- free-standing (-111) slab of monoclinic (P21/c) ZrO₂ with 6 cation layers, bare, 1 La_Zr + 1 F_O per 44 Å² cell, dopants in the second cation layer: LDA on r2SCAN+rVV10 geometries (remark: not checked against measurements) solution energy (taking up hexagonal La2O3 and HF and giving off monoclinic ZrO2 and H2O) -0.256 eV per La, change on doping in the vacuum-level step (face near the dopants minus far face) 0.46 eV
- freestanding rutile-type GeO₂ (P42/mnm) nanosheet with (110) faces and a thickness of 6 cation layers, La-doped on Ge sites in a 2×1 cell, 2 La and 1 O vacancy per 36 Å² cell, bare, dopants in the middle layers: LDA on r2SCAN+rVV10 geometries (remark: not checked against measurements) solution energy (taking up hexagonal La2O3 and giving off rutile GeO2) 0.955 eV per La, magnitude of the change on doping in the vacuum-level step 1.64 eV
- a free-standing (-111) film of 6 cation layers cut from monoclinic (P21/c) Hf0.5Zr0.5O2, Hf and Zr in alternate planes, with 2 H2O taken up on each face, doped with 2 La for Hf and 1 O vacancy per 44 Å² cell, dopants in the outermost cation layer at the face with the higher vacuum level before doping: r2SCAN+rVV10 (remark: not checked against measurements; includes a lasting rearrangement of the host) solution energy (taking up hexagonal La2O3 and giving off monoclinic HfO2) -0.174 eV per La
- a free-standing (101) film of 6 cation layers cut from tetragonal (P42/nmc) HfO2, indexed on a 3.6 × 3.6 × 5.2 Å cell, with 2 H2O taken up on each face, doped with 1 La for Hf and 1 interstitial H per 45 Å² cell, dopants in the second cation layer at the face with the lower vacuum level before doping: LDA on r2SCAN+rVV10 geometries (remark: not checked against measurements; the doped film is only metastable) solution energy (taking up hexagonal La2O3 and H2O and giving off monoclinic HfO2) 0.295 eV per La